* H-Si(111) surface with each top Si atom singly terminated, etch step (*Si)SiHCl2 + HF(g) → *SiH + SiHCl2F(g) (HF breaking the last Si-Si back bond), simulation box with 1.15 nm² in-plane area: r²SCAN+rVV10 change in the cell's outward dipole (at the transition state, from the surface before the step) -0.16 e Å, Hirshfeld charge of the reacting F atom (at the transition state) -0.14 e, Hirshfeld charge of the reacting H atom (at the transition state) 0.05 e, change in the cell's outward dipole (after the step, with any gaseous product gone, from the surface before the step) 0.16 e Å
* clean Ge(100)-p(2×2) surface with buckled dimers, etch step CH2F2(g) → CH2F (on 1 Ge) + F (on 1 Ge) (CH2F2 breaking its C-F bond), simulation box with 1.28 nm² in-plane area: r²SCAN+rVV10 change in the cell's outward dipole (at the transition state, from the surface before the step) 0.05 e Å, Hirshfeld charge of the reacting Ge atom (at the transition state) 0.12 e, Hirshfeld charge of the reacting C atom (at the transition state) 0.15 e, Hirshfeld charge of the reacting F atom (at the transition state) -0.17 e, change in the cell's outward dipole (with the products adsorbed, from the surface before the step) -0.20 e Å
* hydroxylated (101) face of α-cristobalite (SiO2) bearing 4.9 Q³ silanols per nm², etch step (*CH2)(*O)2SiF + HF(g) + NH3(g) → (*CH2)(*O)SiF2 + *OH + NH3(g) (HF breaking the Si-O back bond, with NH3 as the proton's relay; CH2 in place of one of the site's O neighbours), simulation box with 1.63 nm² in-plane area: r²SCAN+rVV10 change in the cell's outward dipole (after the step, with any gaseous product gone, from the surface before the step) 0.08 e Å
* Si0.5Ge0.5(100)(2×1) with two F per dimer (one on each atom), etch step (*Si)2SiF2 + HF(g) → (*Si)SiF3 + *SiH (HF breaking the Si-Si back bond; once the site has reacted with 1 F2), central Si, starting bonds to F/F/Si/Si = 1.59/1.59/2.33/2.34 Å, dissociation of the 2.34 Å bond, 1.22 nm² per cell: r²SCAN+rVV10 (remark: one random arrangement of the alloy) change in the cell's outward dipole (at the transition state, from the surface before the step) 0.04 e Å, Hirshfeld charge of the reacting F atom (at the transition state) -0.04 e, Hirshfeld charge of the reacting H atom (at the transition state) 0.08 e, change in the cell's outward dipole (with the products adsorbed, from the surface before the step) 0.00 e Å
* β-Si3N4(0001) with 6.0 NH2 and 6.0 NH per nm², etch step (*N)2(*NH)GeF + H2O(g) → (*N)2GeF(OH)···*NH2 (H2O adding across the Ge-N back bond (to *NH); Ge in place of the reacting Si atom), 1.50 nm² cell: r²SCAN+rVV10 change in the cell's outward dipole (with the products adsorbed, from the surface before the step) 0.03 e Å